- tetragonal B2CS(110) slab [I-42d], film thickness 5.8 Å: DFT-HSE06 γ_surf 1.73 J/m^2
- monoclinic PtPd6Au2(100) slab [C2/m], film thickness 12.5 Å: MACE-MPA-0 (machine-learned potential) γ_surf 1.46 J/m^2
- rhombohedral Rh3Cu(10-10) slab [R-3m], film thickness 7.7 Å: BEEF-vdW (remark: doubtful: it includes the strain energy of another functional's geometry) γ_surf 2.16 J/m^2
- cubic Cs2KRhCl6(110) slab [Fm-3m], film thickness 7.4 Å: SG4 (remark: doubtful: it includes the strain energy of another functional's geometry) γ_surf 0.15 J/m^2
- tetragonal Cs2NbCl4I2(100) slab [I4/mmm], film thickness 7.7 Å: DFT-PBEsol γ_surf 0.08 J/m^2
- orthorhombic ordered Hf0.5Ti1.5Ga(010) slab [Pmc2_1], film thickness 8.3 Å: DFT-PBEsol γ_surf 2.20 J/m^2
- tetragonal TaRu2(101) slab [I4_1/amd], film thickness 7.6 Å: DFT-r2SCAN γ_surf 3.13 J/m^2
- rhombohedral Mn3Fe2Co2(11-20) slab [R-3m], film thickness 3.6 Å: DFT-PBEsol (remark: doubtful) γ_surf 3.13 J/m^2
- orthorhombic PdAg5(100) slab [Cmmm], film thickness 4.0 Å: DFT-PBEsol γ_surf 1.26 J/m^2
- monoclinic Nb2WMo6(100) slab [C2/m], film thickness 18.2 Å: DFT-PBEsol γ_surf 3.36 J/m^2
- tetragonal Y2Pt2Bi(100) slab [P4/mbm], film thickness 11.8 Å: HSE03+SOC (remark: doubtful: it includes the strain energy of another functional's geometry) γ_surf 1.19 J/m^2
- orthorhombic Sr2HgAsSb(010) slab [Cmc2_1], film thickness 16.7 Å: DFT-r2SCAN γ_surf 0.70 J/m^2
- MgZn2Te3 [I-4m2], (100) surface, 8.7 Å film: DFT-HSE06 γ_surf 0.29 J/m^2
- tetragonal ordered ZrIn0.5Al0.5(110) slab [P4/mmm], film thickness 8.6 Å: DFT-HSE06 (remark: doubtful: it includes the strain energy of another functional's geometry) γ_surf 1.50 J/m^2
- rhombohedral Ba4Au3(0001) slab [R-3m], film thickness 9.1 Å: SCAN+rVV10 (remark: doubtful: it includes the strain energy of another functional's geometry) γ_surf 0.43 J/m^2
- rhombohedral BaAuO2(11-20) slab [R-3m], film thickness 8.4 Å: DFT-PBEsol γ_surf 0.38 J/m^2